First-principles data

Formula; Space group; Case; Functional; Remark; Result
V_P close to the coherent In0.5Ga0.5P/GaAs(001) heterointerface, In0.5Ga0.5P strained to GaAs; -; 0.7 Å into the In0.5Ga0.5P from interface 1, at a site bonded to 3 Ga + 1 In; r²SCAN; "one site in one model; the same calculation in HSE06 missed its lab check"; defect transition level (+1/0) above EV of GaAs 0.36 eV
gaseous Ru(allyl)2(CO); -; name: bis(allyl)(carbonyl)ruthenium; G0W0@ωB97X-D3(BJ)//ωB97X-D3(BJ); not checked against measurements; "IE of occupied level 19, numbered from the top with degenerate levels merged 18.8 eV; IE of occupied level 20, numbered from the top with degenerate levels merged 21.7 eV; IE of occupied level 21, numbered from the top with degenerate levels merged 25.1 eV; IE of occupied level 22, numbered from the top with degenerate levels merged 33.7 eV"
F at the Σ9 (114)[1-10] symmetric tilt grain boundary in bcc W; -; interstitial, 1.17 solute atoms per nm²; PBEsol + Landauer transport; "the same calculation in r2SCAN missed its lab check on pure metals' clean boundaries; may not be converged"; "additional specific resistance due to the solute 0.1 fΩ m²; resistance–area product (RA) 1.32 fΩ m²; mean reflection coefficient for electrons 55.7 %; Landauer conductance divided by cross-sectional area 0.4220 ×10¹⁵ S/m²"
(0001) surface of β-Si3N4 bearing 6.0 NH2 and 6.0 NH per square nanometer; -; "band of the antisymmetric Si-Cl stretch of Cl bonded to Si (mixed with the symmetric Si-N stretch of NH bonded to two Si; 2 modes per cell) at the reacting site after the step N-H* + SiCl4 → N-SiCl3* + HCl, 1.5 nm² cell"; r²SCAN+rVV10; "such values missed their lab check in r2SCAN+rVV10; the product may have lower forms; less sure, as it couples to atoms that were held"; "intensity-weighted average harmonic wavenumber 568 cm^-1; harmonic band position after H → D exchange 562 cm^-1"
reactant complex of the gas-phase protolysis Rh(EtCp)(CO)2 + HCOOH → Rh(HCOO)(CO)2 + EtCpH; -; "singlet; EtCpH: 1-ethylcyclopentadiene"; PBE0-D3(BJ)//ωB97X-D3(BJ); not checked against measurements; enthalpy change from the free reactants at 298 K -31.0 kJ/mol
the gas-phase reaction Hf(N(CH3)2)3Cp + cyclo[NHSiH2NHSiH2] → Hf(NHSiH2NHSiH2N(CH3)2)(N(CH3)2)2Cp; -; "second reactant: a molecular model of a silazane ring of two Si; surface modeled: silicon nitride"; r²SCAN-D4//ωB97X-D3(BJ); "not checked against measurements; a structure keeps a stray imaginary mode"; enthalpy change of the reaction at 298 K -123.3 kJ/mol
hexagonal La2O3; #164; Fe_{La}; DD-RSH-CAM; -; "shortest Fe–O bond length, q = -1 1.97 angstrom; Δr(Fe) from the lattice site, q = -1 0.41 angstrom; shortest Fe–O bond length, q = -2 1.89 angstrom; Δr(Fe) from the lattice site, q = -2 1.04 angstrom; shortest Fe–O bond length, q = -3 1.89 angstrom; Δr(Fe) from the lattice site, q = -3 0.93 angstrom"
perovskite phase of NaTaO3; -; (001) film at +2% biaxial strain, space group P1, pseudocubic axes a ≤ b; PBEsol on r²SCAN+rVV10 geometries; not checked against measurements; "mean Born dynamical charge of sodium in the a direction 1.10 e; average Born effective charge of Na along the b axis 1.10 e; mean cc component of the Born effective charge tensor of Na 1.09 e; mean Born dynamical charge of tantalum in the a direction 8.01 e; average Born effective charge of Ta along the b axis 8.34 e; mean cc component of the Born effective charge tensor of Ta 8.30 e"
bixbyite Y2O3; -; Ge_{Y}–O_{i} pair, in its lowest form at each charge; r²SCAN; "the supercell may bias an open shell's anisotropy; not checked against measurements"; "lowest eigenvalue of the elastic dipole tensor in charge state +2, with the Fermi level at the VBM (positive for lattice expansion) -5.7 eV; intermediate principal value of the elastic dipole tensor (positive = expansive) for charge state +2, Fermi level at the VBM -4.9 eV; most positive principal value of the elastic dipole tensor for charge state +2, Fermi level pinned at the VBM (positive for an expansive defect) 1.6 eV"
H_O in a-InSbO (In:Sb = 5:1); -; 6 sampled sites that can trap electrons, Fermi level at the conduction band minimum; HSE06 (relaxed in HSE06); "a learned potential made the glass; not checked against measurements"; sites stable in the +1 charge state, as a share of all sites 100 %
wurtzite AlN; -; O_{N}–Zr_{Al} pair, charge +1, spin 1/2, about Cs symmetry, nucleus: Zr with 4 N at 2.04 to 2.69 Å and 1 O at 2.20 Å, part of the defect and with the most spin; PBEsol on HSE06 geometries; "hardly checked against measurements for such a metal; the orbital term is left out, and may be large; the isotropic part lacks core polarization"; axial hyperfine parameter b of ⁹¹Zr (defined by A∥ = a + 2b) 20.0 MHz
monoclinic HfO2; #14; Lu_{Hf}–Si_{Hf} pair, charge 0, spin 1/2, about C1 symmetry; DD-PBE0 on HSE06 geometries; a lower, rearranged state exists; "total hafnium spin population -0.02 electrons; total lutetium spin population 0.00 electrons; total oxygen spin population 1.02 electrons; total silicon spin population 0.00 electrons"
bare (100)-oriented TiN surface; -; ordered monolayer of the thiol C7H8S (R-SH → RS* + ½ H2, R = benzyl), 3.74 molecules per nm², 1 per cell; optB88-vdW on rev-vdW-DF2 geometries; "this kind of calculation missed its lab check; such changes were mostly too negative; noisy by about 0.05 eV"; change in work function after coating (Δφ) 0.93 eV
glassy Na2Si2O5; -; reaction Na-O + H2 → Na-H + H-O of one molecule with one Na-O bond, at the bond with the lowest transition state found; r²SCAN+rVV10; "barely checked against measurements; a learned potential made the glass; probably about 0.2 eV too low, to judge by coupled cluster on molecules; the search is unsure in glasses with a metal; the attacked bond doesn't fully break"; E_act with respect to the molecule's most favorable state next to the bond 1.04 eV
transition state of the gas-phase reaction Hf(CH3)2Cp2 + HOSiH2OSiH2OH → Hf(OSiH2OSiH2OH)(CH3)2Cp + CpH; -; "singlet path, step 1 of 2; path: direct proton transfer from the second OH; second reactant: a molecular model of a pair of neighbouring silanols; surface modeled: silica"; ωB97X-D3(BJ); -; "length of the Hf–C bond that is cleaved in the reaction 3.07 angstrom; MBO of the Hf–C bond that breaks in the reaction 0.50; H-O distance (shorter bond that the reaction breaks) 0.98 Å; H-O Mayer bond order (shorter bond that the reaction breaks) 0.82; H-O distance (longer bond that the reaction breaks) 1.23 Å; H-O Mayer bond order (longer bond that the reaction breaks) 0.35"
α-Al2O3; #167; Ge_{Al}–Zn_{Al} pair, charge 0, atom: O with 2 Al at 1.84 to 1.86 Å, 1 Ge at 1.91 Å and 1 Zn at 2.26 Å, 1.9 Å from the defect; HSE06 ΔSCF on r²SCAN geometries; such values missed their lab check; O 1s core-level binding energy shift from the defect-free crystal -0.14 eV
dissociation of adsorbed SiH2Cl2 into SiH2Cl* and Cl* on the Co/Si-terminated (100) surface of CoSi at a Cp precoverage of 1.9 nm⁻²; -; 1.56 nm² cell; harmonic transition-state theory on optB88-vdW//rev-vdW-DF2; "the same calculation in rev-vdW-DF2 missed its lab check on clean surfaces' barriers; the barrier may be too high, as the path starts above the reactants' lowest state"; "log10 of the rate constant of the forward reaction in s⁻¹ at 200 °C 7.7; log10 of the rate constant of the forward reaction in s⁻¹ at 300 °C 8.6; log10 of the rate constant of the forward reaction in s⁻¹ at 400 °C 9.2; log10 of the reverse rate coefficient in s⁻¹ per surface site at 300 °C, for unit coverages of the reacting species 7.7; log₁₀ of the reaction probability per gas-surface collision at 300 °C, without blocking by the layer 0.0"
crystalline SiO2 in the α-cristobalite form, (101) face, with 4.9 F atoms/nm²; -; ligand transfer F* + Ga(NMe2)3 → NMe2* + GaF(NMe2)2, which hands NMe2 to a top Si atom (originally bonded to 3 O and 1 F), 1.63 nm² cell; r²SCAN+rVV10; -; "zero-point energy correction to the activation barrier, relative to the adsorbed state -0.03 eV; zero-point energy correction to the transition-state energy, relative to the separated reactants 0.03 eV; zero-point energy correction to the pre-reaction adsorption energy 0.06 eV; change in zero-point energy from the separated reactants to the separated products 0.02 eV"
Os adatom on Hf(0001); -; -; RPBE; "the same calculation in r2SCAN+rVV10 missed its lab check on metal adatoms; the slab's magnetism may be an artefact"; E_ads (vs. isolated atom, negative = bound) -7.306 eV
4H-SiC; -; C_{Si}–N_{C} pair, 4H polytype, charge 0, spin 1/2, on the hexagonal site of C and the quasi-cubic site of Si, about Cs symmetry, nucleus: C with 1 C at 1.57 Å and 3 Si at 1.90 to 1.95 Å, 1.57 Å from the atom with the most spin, mean of 2 alike; r²SCAN on HSE06 geometries; -; Voronoi spin population of the atom 0.012 electrons
surface step HI* + Cl* → HCl* + I* on an Ir(111) slab carrying 7.8 preadsorbed Cl atoms per nm²; -; 1.03 nm² cell; rev-vdW-DF2; "not checked against measurements; the layer rearranges into a higher form than its reference, and a lower one may exist; the search may have missed a lower arrangement of the layer"; reaction energy at infinite separation of the adsorbed species -0.79 eV
an extra Ga atom in amorphous Ta40W35Si25; -; relaxed from the largest voids, mean over sites; RPBE on r²SCAN geometries; "not checked against measurements; a learned potential made the glass; an estimate, as the glass settled further at some sites; the glass settled further at some sites"; solution energy relative to bulk Ga 0.82 eV
single Pt adatom on a freestanding 1T-HfSe2 monolayer; -; -; r²SCAN+rVV10 + SOC; "depends on the cell's size; such values missed their lab check"; "(-/2-) double acceptor level above the valence band 1.17 eV; (-/2-) double acceptor level below the conduction band -0.39 eV; charge-state transition energy E(-1/-2) on the absolute vacuum scale -4.54 eV"
clean Ge(001)-(2×1); -; "reaction AlCl3(g) → AlCl2* + Cl* (dissociative adsorption; the two halves go to the two atoms of one dimer) at whichever two nearby dimer atoms give the lowest path (bare Ge and bare Ge), 2.56 nm² cell"; rev-vdW-DF2//r²SCAN+rVV10; not checked against measurements; "adsorption energy before reaction, E(adsorbed) − E(separated) -1.53 eV; reaction energy relative to the separated reactants -1.04 eV; reaction energy relative to the separated reactants, product at the best site found -1.11 eV"